Within DFT (r2SCAN), amorphous SiO2/HfO2 with an oxide layer of 75% Ba and 25% Cs (remark: a learned potential made the glass) is found to have a threshold shift of -1.54 V, an added thickness of 3.31 Å and an energy per cation from its crystalline oxide of -1.47 eV.